Sb4P3O16Se (Cm)
functional: vdW-DF-cx
remark: the magnetic order is undecided
magnetic moment: 0.0 μB/atom

VCoAl (Cmcm)
functional: PBEsol
magnetic moment: 0.0 μB/atom

monoclinic Ca4LiNi (C2/c)
functional: r2SCAN+rVV10
remark: the magnetic order is undecided
magnetic moment: 0.0 μB/atom

tetragonal Cd11Se16SrZn4 (I-42m)
functional: r2SCAN+rVV10
magnetic moment: 0.0 μB/atom